Formula & Space group & Case & measured & Functional & Remark & Result \\
\hline
AuCuIn$_4$ & P4/mmm & - & - & PET-MAD-S 1.6 (machine-learned potential) & - & Hill-averaged shear modulus G$_H$ 21.23 GPa; isotropic Young's modulus in the Voigt–Reuss–Hill (VRH) scheme 57.24 GPa; elastic modulus C$_{11}$ 91.40 GPa; elastic modulus C$_{12}$ 45.59 GPa; elastic modulus C$_{13}$ 50.87 GPa; elastic modulus C$_{33}$ 86.82 GPa \\
Sr$_2$SnO$_2$SeS & Cm & -0.5% biaxial strain in the (100) plane & - & hybrid DFT (HSE06) & - & computed energy band gap 3.10 eV \\
KNaZn$_2$P$_2$ & P4mm & - & - & DFT-PBEsol & doubtful & direction-averaged hole mass m$_h$ (harmonic mean) 0.477 m_e \\
zincblende MgSe & - & - & band gap = 4.05 eV (zinc blende, 300 K) & optB88-vdW & - & computed energy band gap 2.70 eV \\
Nb$_2$WMo & Fm-3m & - & - & DFT (r2SCAN) & without LO-TO splitting & highest-frequency Γ mode without LO–TO splitting 247 cm⁻¹ \\
Ba$_2$NF & R-3m & at 4 GPa & - & DFT (r2SCAN) & doubtful & low-frequency dielectric constant 75.5 \\
TiRhCuPb & F-43m & - & - & BEEF-vdW & - & atomic volume 16.8 A^3/atom \\
Sr2GeI6 & R-3m & - & - & HSE06+D3(BJ) & - & bulk elastic modulus 16 GPa \\
Pb$_2$Ge$_3$SeTe$_4$ & Imm2 & - & - & DFT (r2SCAN) & - & atomic volume 30.6 A^3/atom \\
Rb$_2$KTlI$_4$ & P2/m & - & - & PET-MAD-S 1.6 (machine-learned potential) & - & wavenumber of the lowest-lying optical phonon at the Brillouin zone centre (negative if imaginary) 23.22 cm⁻¹ \\
SnHfS2Se2 & C2 & - & - & PET-OMAD-S (machine-learned potential) & without LO-TO splitting & highest-frequency Γ mode without LO–TO splitting 309 cm⁻¹ \\
SrCaHgF$_6$ & Imm2 & - & - & DFT (r2SCAN) & - & mean separation ⟨d⟩ between strontium and its 8 closest neighbors 2.474 angstrom \\
ScAl$_3$N$_4$ & Amm2 & - & - & RPA@r²SCAN & - & ΔE$_f$ -1.54 eV atom⁻¹ \\
Zr$_4$In$_2$BN & P-3m1 & - & - & MACE-MPA-0 (machine-learned potential) & - & ΔE$_f$ -0.76 eV atom⁻¹ \\
LaPdSb & F-43m & - & - & DFT-PBEsol & - & computed energy band gap 0.39 eV \\
MgZn$_2$SSe$_2$ & P3m1 & on the lattice of MgCd2SSe2 & - & DFT-PBEsol & without LO-TO splitting & highest-frequency Γ mode without LO–TO splitting 266 cm⁻¹ \\